{"formula": "amorphous mixed oxide of indium, gallium and zinc in the atomic proportions 4:1:1", "case": "O atom (bonded to 3 In and 1 Zn; 3.38 Å from the defect) at an O vacancy holding two H (charge 0; as two H on metals; the missing O was bonded to 4 In; nearest metals In at 2.2 Å, In at 2.2 Å, In at 2.2 Å, In at 2.3 Å and In at 3.7 Å)", "xc": "DFT (r2SCAN)", "remark": "such values missed their lab check; a learned potential made the glass; includes a lasting rearrangement of the glass", "quadrupole coupling C_Q of ¹⁷O [MHz]": 2.49, "field-gradient asymmetry η": 0.70}
{"formula": "amorphous phase of InGaZnO₄ (270 K/ps quench)", "case": "O atom (bonded to 2 In and 1 Zn; 3.25 Å from the defect) at interstitial H (charge +1; as a hydroxyl; nearest metals Ga at 2.5 Å, In at 2.7 Å, Zn at 3.0 Å, In at 3.2 Å and Ga at 3.6 Å)", "xc": "LAK on r2SCAN geometries", "remark": "such values missed their lab check; a learned potential made the glass", "quadrupole coupling C_Q of ¹⁷O [MHz]": 5.13}
{"formula": "Ca-substituted polar orthorhombic ZrO₂ with Ca on 3.12% of cation sites and 1.56% of the O sites vacant to compensate it", "case": "in-plane cell vectors of the polar phase's (001) plane scaled by +2% biaxial strain, own orientation of lowest energy, one special quasi-random Zr₃₁CaO₆₃ cell", "xc": "DFT-PBEsol", "remark": "not checked against measurements", "energy relative to the polar Pca21 film [meV per formula unit]": -13.4}
{"formula": "adsorbed MoOCl₄ on a fluorinated α-Al₂O₃ (0001) surface carrying 15.3 bridging F atoms per nm²", "case": "coverage 0.73 × 10¹⁴ cm⁻², molecular state", "xc": "RPBE-D3//r2SCAN+rVV10", "remark": "not checked against measurements", "adsorption energy (negative if bound) [eV]": -0.49}
{"formula": "OH-terminated amorphous SiO₂ (4.1 OH nm⁻²)", "case": "C atom (in CH3Ga; bonded to 3 H and Ga) of the adsorbed product of the step O-H* + O-GaMe2* → (O)2GaMe* + CH4 (earlier: GaMe3 binds at O-H and loses Me as CH4), 0.69 nm⁻² coverage", "xc": "r2SCAN on r2SCAN+rVV10 geometries", "remark": "one small patch, and a learned potential made the glass; the surface is metastable, as it has a lower form; the product may have lower forms", "Bader charge of C (ground state) [e]": -0.40, "Bader charge of C (with the core hole, counting its charge) [e]": -1.21, "adsorbate's gain of Bader electrons with the core hole (which overstates the charge transfer)": 0.21}
{"formula": "bare Mo(110) versus amorphous SiO2 with 4.1 OH per nm²", "case": "initial uptake of tricarbonyl(cycloheptatriene)molybdenum after the inhibitor bis(dimethylamino)dimethylsilane (100 Pa; a full layer wherever it stays), precursor at 10 Pa", "xc": "transition-state theory on rev-vdW-DF2//r2SCAN+rVV10 (no better than guessing on published processes)", "remark": "this method missed its lab check on sticking probabilities; first steps on ideal surfaces, not a film's selectivity; one patch of a glass that a learned potential made; the slab has a lower form; this approach missed its lab check on selectivity; uptake on Mo(110) is rough; uptake on SiO2 is rough", "log10 of the uptake rate on Mo(110) over that on SiO2 (150 °C)": 1.9, "log10 of the uptake rate on Mo(110) over that on SiO2 (250 °C)": 1.1}
{"formula": "reaction Ru(cymene)(chd)* → Ru(cyclo[C(C(CH3)2)CHCHC(CH3)CHCH])(chd)* + H* on Ru(0001) precovered with 5.7 NH per nm²", "case": "1.59 nm² cell, chd: 1,3-cyclohexadiene, cymene: p-cymene", "xc": "harmonic transition-state theory on r2SCAN+rVV10//rev-vdW-DF2", "remark": "the same calculation in rev-vdW-DF2 missed its lab check on clean surfaces' barriers; the barrier may be too high, as the path starts above the reactants' lowest state; any barrier to entering the layer is left out; may be too fast, as any rise to the separated fragments isn't counted", "log10 of the reaction probability per collision from the gas (300 °C, if the layer doesn't block it)": 0.0}
{"formula": "gas-phase reaction TiCl3(OiPr) → TiCl2(OiPr) + Cl", "xc": "a collision-limit estimate on PBE0-D3(BJ)", "remark": "not checked against measurements", "log10 of an upper bound on the high-pressure rate constant in s⁻¹ (200 °C)": -25.2, "log10 of an upper bound on the high-pressure rate constant in s⁻¹ (300 °C)": -17.8, "log10 of an upper bound on the high-pressure rate constant in s⁻¹ (400 °C)": -12.5}
{"formula": "CO₃²⁻ dissolved in water", "case": "singlet; ligand, in any protonation state: carbonate", "xc": "B3LYP-D4/C-PCM with no outer waters", "highest harmonic wavenumber [cm-1]": 1358}
{"formula": "(0001) surface of β-Si₃N₄ bearing 6.0 Si-H bonds and 6.0 NH groups per square nanometer", "case": "reaction Si-H* + HfCl4 → Si-Cl* + HfHCl3, 1.50 nm² supercell, gas pressure 10 Pa", "xc": "transition-state theory on HSE06-D3(BJ)//r2SCAN+rVV10", "remark": "r2SCAN+rVV10 missed its lab check on sticking probabilities", "Arrhenius activation energy of the reaction from the adsorbed state (250 °C) [eV]": 1.54, "log10 of the rate constant of the reaction from the adsorbed state in s⁻¹ (250 °C)": -3.5, "log10 of the reverse rate constant in s⁻¹ (250 °C)": 5.6, "log10 of the reaction probability per collision (250 °C)": -12.3}
{"formula": "m-zirconia", "case": "N substitutional on O, charge +2, spin 1/2, on the O site with 3 Zr at a mean 2.09 Å, about C1 symmetry, nucleus: N with 1 O at 1.38 Å and 2 Zr at 2.15 to 2.26 Å, part of the defect and with the most spin", "xc": "hybrid DFT (HSE06)", "isotropic ¹⁴N hyperfine coupling a [MHz]": 32.6, "axial ¹⁴N hyperfine coupling b (A∥ = a + 2b) [MHz]": 39.7, "quadrupole coupling eQVzz/h of ¹⁴N [MHz]": -6.84, "field-gradient asymmetry η": 0.51, "net spin on the atom (in its Voronoi cell) [electrons]": 0.775, "net s spin on the atom (in its PAW sphere) [electrons]": 0.021}
{"formula": "the reaction CH3CCH* → CH3CC* + H* on Si-terminated CoSi2(111)", "xc": "r2SCAN+rVV10//rev-vdW-DF2", "remark": "not checked against measurements", "reaction energy (each species adsorbed separately) [eV]": 0.78}
{"formula": "atomic silicon adsorbed on the Al–Sc-terminated (111) surface of Al₃Sc", "case": "Si coverage 1.1 atoms/nm², lowest-energy site", "xc": "rev-vdW-DF2", "remark": "this method missed its lab check on pure metals", "adsorption energy (Si taken from solid Si, negative if exothermic) [eV]": -0.24}
{"formula": "amorphous Ta₂O₅ surface with an OH density of 4.7 nm⁻²", "case": "inhibitor layer of aniline (bound by aniline + OH* → C6H6N* + H2O), supercell area of 1.27 nm²", "xc": "r2SCAN+rVV10", "remark": "this method missed its lab check on layers' densities and losses; one patch of a glass that a learned potential made; the full layer is unfavourable at 200 °C and 100 Pa; the slab has a lower form", "saturation coverage (until sites run out or further molecules gain over 0.5 eV less than the first) [molecules per nm²]": 3.9}
{"formula": "aqueous cleavage of the Hf-O bond of Hf(OH)3-OTi(OH)3 (a cluster model of doped or mixed HfO2) by HF2⁻", "case": "3 additional explicit water molecules, 1 M etchant, pathway in which the metal first binds the incoming group", "xc": "r2SCAN-D4/SMD//B3LYP-D4", "remark": "this method missed its lab check; another path, with a much lower barrier, may be taken instead; the metal has fewer neighbors than in many solids, so may react far more easily than its film; the metal may hold too few waters; ωB97M-V's barriers on metals are below measured ones; forms with a further bridge, which can be much lower, were left out", "Gibbs energy barrier at 25 °C (largest rise from the reactants or any minimum reached first) [kJ/mol]": 63.5, "log10 of the Eyring rate per bond in s⁻¹ (25 °C, 1 mol/L of etchant)": 1.7}
{"formula": "(Zn, Ti) co-doped layered hexagonal GaN with 4.17% Zn and 4.17% Ti on the cation sites, layers held flat", "case": "zero external stress, random alloy modelled by one Ga₄₄Zn₂Ti₂N₄₈ SQS", "xc": "r2SCAN+rVV10", "mean Bader charge of Ga [e]": 1.71, "mean Bader charge of Zn [e]": 1.14, "mean Bader charge of Ti [e]": 2.07, "mean Bader charge of N [e]": -1.70}
{"formula": "AlN(10-10), with one F on each top Al and one H on each top N, after adsorbing 8.6 HF per nm²", "case": "0.93 nm² cell", "xc": "r2SCAN+rVV10", "remark": "a rebuilt layer, which a real surface needn't reach; from a provisional projection", "mean F-Al ICOHP (added F bonded to 1 Al) [eV]": -7.07, "mean F-Al bond order ICOBI (added F bonded to 1 Al)": 0.57}
{"formula": "transition state of the gas-phase ligand exchange Ir(acac)(CO)2 + Zn(C2H5)2 → Ir(C2H5)(CO)2 + Zn(C2H5)(acac)", "case": "singlet path; acac: acetylacetonate", "xc": "ωB97X-D3(BJ)", "magnitude of the imaginary frequency [cm-1]": 160, "Ir-Zn distance (additional bond between the two reactants) [Å]": 2.50, "Ir-Zn Mayer bond order (additional bond between the two reactants)": 0.33, "total Hirshfeld charge on the first reactant's atoms [e]": 0.01}
{"formula": "bare (110) face of copper", "case": "reaction [C4H9S]* + Hf(NMe2)4 → NMe2* + [C4H9S]Hf(NMe2)3 (Hf(NMe2)4 = tetrakis(dimethylamido)hafnium) at a full inhibitor layer of butanethiol (bound by BuSH → C4H9S* + ½ H2; 5.6 per nm²), 1.08 nm² supercell, gas pressure 10 Pa", "xc": "transition-state theory on optB88-vdW//r2SCAN+rVV10", "remark": "not checked against measurements; a structure isn't fully relaxed; a surface atom is drawn up, over an unknown barrier; an inhibitor lifts off the surface, over an unknown barrier; from a constrained structure, not a true saddle; includes a rearrangement of the surface; the top may be a constrained point on the way into the layer; with estimated vibrations", "Arrhenius activation energy of the reaction from the adsorbed state (250 °C) [eV]": 2.36, "log10 of the rate constant of the reaction from the adsorbed state in s⁻¹ (250 °C)": -12.9, "log10 of the reaction probability per collision (250 °C)": -25.5}
{"formula": "wurtzite ZnO", "sg": "P63mc", "case": "Pt on Zn's site", "xc": "DD-RSH-CAM", "distance from the Pt atom to its nearest neighbour, O (charge +3) [Å]": 1.87, "displacement of the Pt atom from the lattice site (charge +3) [Å]": 0.32, "distance from the Pt atom to its nearest neighbour, O (charge +2) [Å]": 1.98, "displacement of the Pt atom from the lattice site (charge +2) [Å]": 0.28, "distance from the Pt atom to its nearest neighbour, O (charge +1) [Å]": 2.02, "displacement of the Pt atom from the lattice site (charge +1) [Å]": 0.42}
{"formula": "cyclo[CH₂CH₂CH₂CHCH] surface species on tungsten (110)", "xc": "rev-vdW-DF2", "remark": "this method missed its lab check on binding energies", "harmonic free energy of adsorption at 10 Pa (200 °C) [eV]": -0.65, "harmonic free energy of adsorption at 10 Pa (300 °C) [eV]": -0.36, "harmonic free energy of adsorption at 10 Pa (400 °C) [eV]": -0.09}
{"formula": "gas-phase reaction Co(Me-amd)2 → Co(CH3NC(CH3)N)(Me-amd) + CH3", "case": "Me-amd: N,N'-dimethylacetamidinate", "xc": "r2SCAN-D4//PBE0-D3(BJ)", "remark": "not checked against measurements; a ground state's spin is unsure", "reaction enthalpy at 298 K [kJ/mol]": 242.7}
{"formula": "HfO₂:Ti (6.25 cat%) in the monoclinic P21/c phase", "case": "in-plane cell vectors of the polar phase's (111) plane scaled by +1% biaxial strain, own orientation of lowest energy, one special quasi-random Hf₃₀Ti₂O₆₄ cell", "xc": "DFT (r2SCAN)", "remark": "not checked against measurements; the monoclinic phase is strongly distorted", "mean static permittivity (at fixed strain)": 33.1, "static permittivity normal to the film (at fixed strain, with its long axis at about 55° to the film's normal, its twofold axis at about 55° to the film's normal and the normal within its acute angle)": 22.6, "mean optical permittivity": 4.63, "lowest principal static permittivity (at fixed strain)": 17.0, "middle principal static permittivity (at fixed strain)": 27.6, "highest principal static permittivity (at fixed strain)": 54.6}
{"formula": "indium arsenide", "case": "Sc substitutional on In, zero net charge", "xc": "DFT-PBEsol", "remark": "the host's gap nearly or wholly closes in this functional", "on-site force constant of Sc (in any direction) [eV/Å²]": 8.4}